- BP in P63/mmc, atomically thin sheet, number of layers: 2: r2SCAN+rVV10 average nearest-neighbor distance ⟨d_NN⟩ 1.849 Å, vertical distance between the top and bottom atoms 3.693 Å, average spacing between adjacent layers 3.692 Å
- CuGaAl(110) in F-43m, t_film = 8.1 Å: PBEsol electron work function 4.71 eV
- CsRbPdBr5Cl in Imm2: PBEsol atomic volume 31.1 Å³ per atom
- Al2NP(11-20) in R3m, t_film = 5.2 Å: r2SCAN CBM depth below vacuum 4.25 eV
- CaPdPb in P-62m, Au-on-Pd substitution (next to 3 Ca and 6 Pb), doped with 11.1% gold: LDA N(E) within ~0.4 eV of E_F 0.471 states/eV per atom
- BiSbNb2Cl16 in C2: HSE06@PBE calculated band-gap energy 2.71 eV
- GaAs(110), t_film = 22.4 Å: Tersoff (force field) E_surf 0.92 J/m2 [observed: surface energy = 0.86 J/m² (zinc-blende, (110) face)]
- HgZnSe2 in P3m1, (11-20) surface, 6.2 Å film: RPBE CBM depth below vacuum 3.98 eV